Simulation summary

## monoclinic As1 Br3 Mg3 [Pm]
PBEsol results
bulk modulus: 14 GPa

## tetragonal Al4 Ti2 Zr1 [I4/mmm]
PBEsol results
bulk modulus: 117 GPa

## hexagonal Ir1 Sr1 Zn1 [P-6m2]
PBEsol results
bulk modulus: 74 GPa

## RbClF [I4/mmm]
PBEsol results
bulk modulus: 22 GPa